Task: estimate the r²SCAN result for Sc4AsTeSe2 (space group P2/m).
Answer: position of the reflectivity dip 580 nm and reflectance at the dip 23 %

Task: estimate the r²SCAN result for AlTeS2 (space group R-3m).
Answer: position of the reflectivity dip 410 nm and reflectance at the dip 21 %

Task: estimate the r²SCAN result for RhZn6 (space group Fm-3m).
Answer: position of the reflectivity dip 540 nm and reflectance at the dip 41 %

Task: estimate the r²SCAN result for Y2GaSi2 (space group P4/mbm).
Answer: position of the reflectivity dip 450 nm and reflectance at the dip 51 %

Q: What does r²SCAN give for ScZrZnGa (space group F-43m)?
A: The position of the reflectivity dip is 510 nm and the reflectance at the dip is 48 %.

Task: estimate the r²SCAN result for Ca2MgIn2 (space group P4/mbm).
Answer: position of the reflectivity dip 440 nm and reflectance at the dip 44 %

Task: estimate the r²SCAN result for MgPt2In2 (space group Pmmn).
Answer: position of the reflectivity dip 420 nm and reflectance at the dip 39 %

Q: What does r²SCAN give for Ti5MoIr4 (space group P4/mmm)?
A: The position of the reflectivity dip is 440 nm and the reflectance at the dip is 50 %.

Q: What does r²SCAN give for La6C2NS3 (space group C2/m)?
A: The position of the reflectivity dip is 570 nm and the reflectance at the dip is 21 %.

Q: What does r²SCAN give for Zr8NiCu3 (space group P4/mmm)?
A: The position of the reflectivity dip is 600 nm and the reflectance at the dip is 56 %.

Task: estimate the r²SCAN result for Hf2Ir5Ge (space group Pbam).
Answer: position of the reflectivity dip 620 nm and reflectance at the dip 51 %

Q: What does r2SCAN+rVV10 give for CaAg3Te3 (space group R-3)?
A: The position of the reflectivity dip is 700 nm and the reflectance at the dip is 7 %.